La3TaO7 (space group C2221), on the lattice of Y3TaO7 by PBEsol (remark: doubtful) => electron effective mass 1.42 m_e